YGeCl5 [P2_1/m, monoclinic] by r2SCAN+D4 => calculated offset of the lowest direct gap above the band gap E_g in a free-standing single layer 0.05 eV, ionisation energy of a free-standing layer 6.67 eV, vacuum level offset ΔE_vac between the two sides of an isolated layer 0.00 eV, calculated bulk-to-monolayer band-gap widening 0.26 eV, areal magnetization of an isolated monolayer 0 μB per nm²